Calculated properties

- tetragonal La2Rh3InGe4 (P-4m2): r2SCAN meta-GGA average Bader charge of La 1.57 e, average Bader charge of Rh -0.88 e, average Bader charge of In 0.30 e, average Bader charge of Ge -0.20 e